DFT results

mBEEF predicts that Si_i (q = 0) in Ti4SiC2As [P-6m2, #187] (32-site supercell, all Δμ = 0 relative to the elemental phases) (remark: doubtful: it includes the strain energy of another functional's geometry) has a formation energy of 1.01 eV. DFT-r2SCAN gives Mg_Ca (q = 0) (site 1 of 2) in Ca3MgIn12 [P4/mmm, #123] (32-site supercell, all Δμ = 0 relative to the elemental phases) a formation energy of 1.53 eV. DFT-PBEsol gives V_Br (q = 0) in KHBr2 [P63/mmc, #194] (32-site supercell, all Δμ = 0 relative to the elemental phases) a formation energy of 3.49 eV. DFT-HSE06 predicts that V_Au (q = 0) (site 3 of 3) in Ca6Au5Cu [Cmmm, #65] (36-site supercell, all Δμ = 0 relative to the elemental phases) (remark: doubtful: it includes the strain energy of another functional's geometry) has a formation energy of 1.20 eV. MACE-MPA-0 (machine-learned potential) gives N_i (q = 0) in Li4Ca3Si2N6 [C2/m, #12] (30-site supercell, all Δμ = 0 relative to the elemental phases) a formation energy of 1.73 eV. r²SCAN+D3(BJ) gives V_Sn (q = 0) in MgSn2O3 [Pmmn, #59] (24-site supercell, all Δμ = 0 relative to the elemental phases) (remark: doubtful) a formation energy of 2.32 eV. DFT-PBEsol predicts that a neutral La-on-Zn antisite in La5ZnPb3 [P63/mcm] (36-atom cell, from the pure elements) has a formation energy of 0.55 eV. DFT-HSE06 predicts that N_i (q = 0) in PtAg7 [Fm-3m, #225] (supercell size: 32 atoms, chemical potential limit: Pt-rich) (remark: doubtful: it includes the strain energy of another functional's geometry) has a formation energy of 3.61 eV. DFT (LDA) predicts that a neutral Ca interstitial in CaTeO4 [I41/a] (24-atom cell, from the pure elements) (remark: doubtful: it includes the strain energy of another functional's geometry) has a formation energy of -3.32 eV. rev-vdW-DF2 gives a neutral P interstitial in In3P2Sb [P3m1] (48-atom cell, from the pure elements) (remark: doubtful: it includes the strain energy of another functional's geometry) a formation energy of 2.26 eV. PET-OMat-S (machine-learned potential) gives Li_i (q = 0) in CsICl6 [R-3m, #166] (32-site supercell, all Δμ = 0 relative to the elemental phases) (remark: doubtful: the cell's symmetry or starting geometry may have kept it from a lower structure) a formation energy of -2.77 eV. PET-OMat-S (machine-learned potential) predicts that V_In (q = 0) (site 6 of 7) in In7NP3As3 [Imm2, #44] (28-site supercell, all Δμ = 0 relative to the elemental phases) has a formation energy of 3.84 eV. DFT (LDA) predicts that O_i (q = 0) in Ga6PAs3Sb2 [C222, #21] (24-site supercell, all Δμ = 0 relative to the elemental phases) (remark: doubtful: it includes the strain energy of another functional's geometry) has a formation energy of -2.03 eV. PET-OMat-S (machine-learned potential) gives V_Zn (q = 0) in Au6ZnGa [C2/m, #12] (32-site supercell, all Δμ = 0 relative to the elemental phases) a formation energy of 0.27 eV. DFT-r2SCAN predicts that V_Sc (q = 0) (site 3 of 3) in Sc5N4 [R-3m, #166] (supercell size: 36 atoms, chemical potential limit: N-rich) has a formation energy of 1.62 eV. DFT-r2SCAN gives V_P (q = 0) (next to 4 Ga) in ordered In0.375Ga0.625P0.25Sb0.75 [Pmm2, #25] (32-site supercell, all Δμ = 0 relative to the elemental phases) a formation energy of 2.35 eV. DFT-PBEsol gives O_i (q = 0) in Pd5Cu5B2 [F-43m, #216] (24-site supercell, all Δμ = 0 relative to the elemental phases) a formation energy of 0.23 eV. r²SCAN+SOC gives V_Mg (q = 0) in MgScAu2 [Fm-3m, #225] (64-site supercell, all Δμ = 0 relative to the elemental phases) (remark: doubtful: it includes the strain energy of another functional's geometry) a formation energy of 1.91 eV. DFT-r2SCAN gives P_In (q = 0) (site 4 of 7) in ordered In0.875Al0.125P0.125As0.875 [Pmm2, #25] (32-site supercell, all Δμ = 0 relative to the elemental phases) (remark: doubtful: it includes the strain energy of another functional's geometry) a formation energy of 2.62 eV. optB86b-vdW predicts that V_Au (q = 0) in PdAu2Zn2 [R-3m, #166] (35-site supercell, all Δμ = 0 relative to the elemental phases) (remark: doubtful: it includes the strain energy of another functional's geometry) has a formation energy of 0.57 eV. DFT (LDA) gives v_W (q = 0) (site 3 of 3) in VW3Se8 [Pmm2, #25] (24-site supercell, all Δμ = 0 relative to the elemental phases) (remark: doubtful: it includes the strain energy of another functional's geometry) a formation energy of 5.04 eV. MACE-MPA-0 (machine-learned potential) predicts that B_i (q = 0) in Ni3Cu [I4/mmm, #139] (supercell size: 32 atoms, chemical potential limit: Ni-rich) has a formation energy of -0.50 eV. DFT-PBEsol gives V_Ni (q = 0) in HNiOF [R3m, #160] (28-site supercell, all Δμ = 0 relative to the elemental phases) (remark: doubtful) a formation energy of 1.87 eV. PET-OMAD-S (machine-learned potential) gives Hf_Zr (q = 0) (site 1 of 4) in ordered Hf0.375Zr0.5Ti0.125N [Cm, #8] (48-site supercell, all Δμ = 0 relative to the elemental phases) a formation energy of 0.05 eV. BLYP gives V_Ag (q = 0) in Ni4AgAl5 [P4/mmm, #123] (40-site supercell, all Δμ = 0 relative to the elemental phases) (remark: doubtful: it includes the strain energy of another functional's geometry) a formation energy of -0.49 eV. DFT-PBEsol gives V_Zn (q = 0) in Zn2BiSbO6 [R-3, #148] (40-site supercell, all Δμ = 0 relative to the elemental phases) a formation energy of 4.41 eV. MS0 predicts that V_Ga (q = 0) in BaAu2AgGa [I-4m2, #119] (25-site supercell, all Δμ = 0 relative to the elemental phases) (remark: doubtful: it includes the strain energy of another functional's geometry) has a formation energy of 0.96 eV. PET-OMAD-S (machine-learned potential) predicts that V_Pt (q = 0) (10-fold site) in YPt5As [P4/mmm, #123] (28-site supercell, all Δμ = 0 relative to the elemental phases) has a formation energy of 1.25 eV. DFT-HSE06 predicts that v_Zn (q = 0) in V3Zn2N [P4132, #213] (24-site supercell, all Δμ = 0 relative to the elemental phases) (remark: doubtful: it includes the strain energy of another functional's geometry) has a formation energy of 2.18 eV. DFT-PBEsol predicts that Te_Cd (q = 0) in ordered Cd0.25Hg0.75Se0.75Te0.25 [R3m, #160] (32-site supercell, all Δμ = 0 relative to the elemental phases) has a formation energy of 2.32 eV. r²SCAN+D3(BJ)-ATM predicts that a neutral S-on-Mo antisite in WMo2S6 [Cm] (36-atom cell, from the pure elements) (remark: doubtful: it includes the strain energy of another functional's geometry) has a formation energy of 6.39 eV. DFT-HSE06 gives a neutral Hf vacancy (15-fold site) in Hf3GaN [Cmcm] (30-atom cell, from the pure elements) (remark: doubtful: it includes the strain energy of another functional's geometry) a formation energy of 3.22 eV.